Within HSE06, a C dangling bond back-bonded to three Si atoms near the interface of SiO2 on the polar faces of 4H-SiC (model 4) (0.7 Å into the 4H-SiC from interface 2, the C face, (000-1), of 4H-SiC against SiO2, total charge 0, reaction: C• + H2 → C-H + H) (remark: one path at one site in one model; this method missed its lab check) is found to have an activation barrier in the forward direction of 0.40 eV, a reverse reaction barrier of 0.34 eV and a ΔE_rxn of 0.06 eV.

Within r2SCAN, a Si dangling bond (backed by three O) near the interface of SiO2 on Si(110) (4.3 Å into the amorphous SiO2 from interface 2, total charge 0, reaction: Si-H + HF → Si-F + H2) (remark: one path at one site in one model; the reactants have a lower arrangement; not checked against measurements) is found to have an activation barrier in the forward direction of 1.24 eV and a ΔE_rxn of -1.34 eV.